Calculated properties

Within HSE06 (relaxed in HSE06), interstitial O in amorphous In-Ga oxide (In:Ga = 1:2) (Fermi level at the conduction band minimum, against ½O2) (remark: a learned potential made the glass; not checked against measurements, and a related check on crystals missed) is found to have a standard deviation over sites of the formation energy (charge -2) of 0.29 eV.

Within HSE06 on r²SCAN geometries, an In atom (bonded to 5 O; 3.87 Å from the defect) at interstitial H (charge +1; as a hydroxyl; nearest metals Zn at 2.4 Å, In at 2.5 Å, Zn at 2.7 Å, In at 2.8 Å and Ga at 2.8 Å) in amorphous In-Ga-Zn oxide (In:Ga:Zn = 3:1:2) (remark: such values missed their lab check, which had only other elements; a learned potential made the glass) is found to have a quadrupole coupling C_Q of ¹¹⁵In of -131 MHz.

Within harmonic transition-state theory on rev-vdW-DF2, the reaction ScCp2Cl* → ScCpCl* + (Cp)* on Al/Sc-terminated Al3Sc(111) precovered with 2.5 (Cp) per nm² (in-plane cell area 2.03 nm²) (remark: this method missed its lab check on clean surfaces' barriers; an adsorbed state may be short-lived; the path may rise further; a lower path may have been missed; only an estimate, as no saddle converged; may be too fast, as any rise to the separated fragments isn't counted; DFT didn't follow the whole path) is found to have a log10 of the forward rate constant in s⁻¹ (200 °C) of -0.6, a log10 of the forward rate constant in s⁻¹ (300 °C) of 1.8 and a log10 of the forward rate constant in s⁻¹ (400 °C) of 3.5.

an interstitial Ta impurity in hydrogenated silicon carbonitride dielectric (amorphous SiCN:H, [H] = 39 at.%) (q = +3, midgap Fermi level, mean over the most stable site in each supercell) was studied in r²SCAN (remark: not checked against measurements; the glass is a bond-switching model; an electronic state is unsure; the glass settled further in some cells), where its solution energy (against bulk Ta) equals 6.05 eV and its solution energy (against a free Ta atom) equals -1.87 eV.

A vacant arsenic site paired with a selenium-on-arsenic substitution (Va_As–Se_As) in zinc blende GaAs (M_tot = 1 μ_B at q = +1, M_tot = 0 μ_B at q = 0) was studied in HISS (remark: one charge is never the lowest (negative U); one vibration describes it poorly; such values missed their lab check), where its effective phonon energy (charge +1, along the +1/0 configuration coordinate) equals 10 meV, its Huang Rhys factor (charge 0, from the geometry of charge +1) equals 42, its effective phonon energy (charge 0, along the +1/0 configuration coordinate) equals 11 meV and its emission width at 0 K (electron capture at charge +1) equals 0.08 eV.

Within GGA-PBEsol, a single Zn adatom on Os(0001) (remark: the same calculation in r2SCAN+rVV10 missed its lab check on metal adatoms) is found to have an adsorption energy from the free atom (negative if bound) of -2.001 eV.

The bound N–vacancy pair, with the vacancy on the W site, in WSi2 (tungsten silicide) (I4/mmm, tetragonal) (N adjacent to 4 Si, relative to the defect-free crystal and gas-phase N2, pure W as reservoir for the removed W) was studied in r²SCAN (remark: not checked against measurements; vacancy energies converge slowly with the cell's size in this crystal), where its solution energy (without zero-point energy) equals 3.77 eV and its solution energy (with zero-point energy) equals 3.80 eV.

An oxygen self-interstitial (O_i) in hexagonal La2O3 (P-3m1, trigonal) (M_tot = 1 μ_B at q = -1, M_tot = 0 μ_B at q = -2) was studied in r²SCAN (remark: one charge is never the lowest (negative U); the host also self-traps holes; such energies were too low in their lab check), where its vertical photoionization energy (hole release from charge -1) equals 2.20 eV.

Ni in the Mo Σ17 (530)[001] symmetric tilt GB (bcc) (one impurity atom per 0.87 nm²) was studied in GGA-PBEsol (remark: only its sign in r2SCAN was checked against measurements), where its Rice-Wang change in the work of separation per solute atom (negative if embrittling) (solute at its most stable site on either fracture surface) equals -0.32 eV.

An O atom (bonded to 1 In and 2 Ga at 1.85 to 2.24 Å) in amorphous In-Ga oxide (In:Ga = 1:1) (defect-free, quenched sample 6) was studied in LAK on r²SCAN geometries (remark: such values missed their lab check; a learned potential made the glass), where its quadrupole coupling C_Q of ¹⁷O equals -4.24 MHz.

Within HSE06, W on Hf's site next to interstitial H in monoclinic HfO2 (P21/c) (charge 0, spin 1/2, about C1 symmetry, nucleus: O with 1 H at 2.07 Å, 3 Hf at 2.09 to 2.26 Å and 1 W at 2.13 Å, 2.13 Å from the atom with the most spin) is found to have a net p spin on the atom (in its PAW sphere) of 0.005 electrons.

Within r²SCAN + Boltzmann transport with a constant mean free path, YMg2Cu9 intermetallic (P6_3/mmc, hexagonal) (DFT-r2SCAN optimised crystal structure) (remark: this method missed its lab check; the bands' parts of the mean Hall coefficient nearly cancel, so unequal scattering could change even its sign; so anisotropic that a polycrystal's value can lie far from the mean) is found to have an ordinary weak-field Hall coefficient at 295 K (negative if electron-like) (field along a) of 2.06 ×10⁻¹⁰ m³/C, an ordinary weak-field Hall coefficient at 295 K (negative if electron-like) (field along c) of -1.83 ×10⁻¹⁰ m³/C and an ordinary weak-field Hall coefficient at 295 K (negative if electron-like) (averaged over directions) of 0.767 ×10⁻¹⁰ m³/C.